HfO3 in Cmcm (biaxially strained by +1% in the (010) plane) was studied in r2SCAN+D3(BJ), where its median optical excitation energy equals 9.997 eV, its energy relative to the unstrained structure equals 2.228 meV per atom and its average in-plane stress (σxx + σyy)/2 (tensile > 0) equals 3.423 GPa.

CoCu2I4 in Fmm2 was studied in r²SCAN (remark: doubtful: two programs disagree under PBEsol), where its median optical excitation energy equals 5.338 eV.

Cl2HgO2Pb2 in C2/m was studied in HSE06+BSE, where its median optical excitation energy equals 5.671 eV.

Within GGA-PBEsol, MgCd2Zn2O5 in I-4m2 (+0.8% biaxial strain in the (001) plane) is found to have a median optical excitation energy of 4.015 eV, an energy relative to the unstrained structure of 0.346 meV per atom and an average in-plane stress (σxx + σyy)/2 (tensile > 0) of 0.564 GPa.

Within rVV10, CO2 in R-3m (under 1 GPa pressure) is found to have a median optical excitation energy of 9.016 eV.

SbP3 in R3 was studied in r²SCAN, where its median optical excitation energy equals 2.539 eV.

Within r²SCAN, CuHg2AlTe4 in Pmn21 (-3% uniaxial strain along [100]) is found to have a median optical excitation energy of 3.549 eV, an energy relative to the unstrained structure of 4.801 meV per atom and a uniaxial stress (tension positive) of -1.649 GPa.

BiO6Sc3 in R-3 (fixed YSc3O6 cell) was studied in r²SCAN, where its median optical excitation energy equals 7.418 eV.

Al3AsS3 in Cm was studied in G0W0+BSE, where its median optical excitation energy equals 6.248 eV.

CdB2O4 in Cccm was studied in r2SCAN-L, where its median optical excitation energy equals 12.15 eV.

Within GGA-PBEsol, 2H delafossite AgAlO2 (biaxially strained by +1.2% in the (11-20) plane) is found to have a median optical excitation energy of 4.690 eV, an energy relative to the unstrained structure of 3.852 meV per atom and an average in-plane stress (σxx + σyy)/2 (tensile > 0) of 4.890 GPa.

Ba3In2O6 in I4/mmm (biaxially strained by -0.8% in the (001) plane) was studied in GGA-PBEsol, where its median optical excitation energy equals 7.263 eV, its energy relative to the unstrained structure equals 1.597 meV per atom and its average in-plane stress (σxx + σyy)/2 (tensile > 0) equals -1.696 GPa.

Within WC, ClFYb in P4/nmm (under 12 GPa pressure) is found to have a median optical excitation energy of 8.181 eV.

Within r²SCAN, Mg3Nb2O8 in C2/m (-3% strain along [100], no Poisson relaxation) is found to have a median optical excitation energy of 8.822 eV, an energy relative to the unstrained structure of 8.522 meV per atom and a uniaxial stress (tension positive) of -7.385 GPa.

C2N4Si in Pn-3m (biaxially strained by +3.6% in the (111) plane) was studied in TASK, where its median optical excitation energy equals 7.707 eV.

Within GGA-PBEsol, NaP3 in C2/m is found to have a median optical excitation energy of 1.304 eV.

Within r²SCAN, Cd4S5Zn in I-4m2 (biaxially strained by -2.4% in the (001) plane) is found to have a median optical excitation energy of 6.343 eV, an energy relative to the unstrained structure of 5.258 meV per atom and an average in-plane stress (σxx + σyy)/2 (tensile > 0) of -1.368 GPa.

Within mTASK, cubic antiperovskite Ca3GeO in Pm-3m (remark: doubtful) is found to have a median optical excitation energy of 3.679 eV.

Within r²SCAN, CuIn2NaSe4 in Aem2 is found to have a median optical excitation energy of 3.787 eV and an energy relative to the I-42m ordering of 30.05 meV per atom.

BaCaO2 in P4/nmm was studied in r²SCAN, where its median optical excitation energy equals 7.717 eV.

Mg2PbO4 in C2/m was studied in mTASK, where its median optical excitation energy equals 8.612 eV.

BO5PPb in P3_121 was studied in GGA-PBEsol, where its median optical excitation energy equals 8.893 eV.

Ag4TeSeS6 in P1 was studied in LAK, where its median optical excitation energy equals 4.904 eV.

Within r²SCAN, Mg3SSe2 in Immm is found to have a median optical excitation energy of 6.684 eV.